| formula | symmetry | theory | result |
|---|---|---|---|
| Li$_{4}$CeNp$_{3}$S$_{8}$ | No. 166 | r2SCAN | nearest neighbours (Li–S) 2.77 Å; nearest neighbours (Np–S) 2.81 Å; nearest neighbours (Ce–S) 2.84 Å |
| YCo2Al5 | Immm | r2SCAN | nearest neighbours (Co–Al) 2.26 Å; nearest neighbours (Y–Co) 3.13 Å |
| Sr$_{2}$MgNiIn$_{6}$ | No. 164 | r2SCAN | nearest neighbours (Ni–In) 2.55 Å; nearest neighbours (Mg–In) 3.02 Å; nearest neighbours (Sr–In) 3.48 Å |
| RbEuPS4 | P21/m | r²SCAN+rVV10 | nearest neighbours (P–S) 2.03 Å; nearest neighbours (Eu–S) 2.93 Å; nearest neighbours (Rb–S) 3.41 Å |
| Au5Sb4 | I4/m | r²SCAN+rVV10 | nearest neighbours (Au–Sb) 2.72 Å |
| Ca3ScZn4 | P4/mmm | r2SCAN | nearest neighbours (Zn–Zn) 2.87 Å; nearest neighbours (Sc–Zn) 2.89 Å; nearest neighbours (Ca–Zn) 3.11 Å |
| U$_{2}$Cr$_{30}$P$_{19}$ | No. 174 | r2SCAN | nearest neighbours (Cr–P) 2.32 Å; nearest neighbours (U–P) 2.84 Å |
| BaBi$_{2}$ | No. 11 | r²SCAN+rVV10 | nearest neighbours (Bi–Bi) 3.08 Å; nearest neighbours (Ba–Bi) 3.60 Å |
| Ba6Rh2As | C2/m | r²SCAN+rVV10 | nearest neighbours (Ba–Rh) 2.91 Å; nearest neighbours (Ba–As) 3.33 Å |
| Ba$_{6}$RhAu$_{2}$In | No. 146 | r2SCAN | nearest neighbours (Au–In) 2.84 Å; nearest neighbours (Ba–Rh) 3.02 Å; nearest neighbours (Rh–Au) 3.20 Å |
| Ba$_{3}$La$_{2}$(CO$_{3}$)$_{5}$F$_{2}$ | No. 12 | r2SCAN | nearest neighbours (C–O) 1.28 Å; nearest neighbours (La–F) 2.39 Å; nearest neighbours (Ba–O) 2.68 Å |
| Cs$_{2}$CrI$_{4}$ | No. 139 | r²SCAN+U+rVV10 | nearest neighbours (Cr–I) 2.83 Å; nearest neighbours (Cs–I) 3.80 Å |